DFT results

Sc4GeS2 (space group I4/mmm), spin-orbit: if heavy
functional: phonons alone in r²SCAN, at 300 K
phonon contribution to the electrical resistivity at 300 K: 40.40 micro-ohm cm
r2SCAN electron mean free path at 300 K, including any spin-orbit correction: 5.6 nm

Sc3NbP2(011) surface (space group #26)
functional: r²SCAN
surface energy per unit area: 1.45 J m-2

Sr2PO3N (space group Pnma)
functional: the Bethe-Salpeter equation (on r²SCAN's bands)
Bethe-Salpeter binding energy Eb of the first singlet exciton: 0.519 eV
energy difference ΔE between the first non-dark singlet state and the lowest singlet state: 59 meV

Ti2NbBi (space group #123)
functional: r²SCAN
spin polarization P of the electric current (P < 0 for minority spin): 0.00 %
ωp,min over all directions: 3.44 eV
maximum plasma frequency over all directions: 4.60 eV
electron mean free path–resistivity product λρ_0: 13.7 10⁻¹⁶ Ω m²
ρ0λ along the optimal transport axis: 9.8 10⁻¹⁶ Ω m²
highest ρλ among the transport axes: 17.1 10⁻¹⁶ Ω m²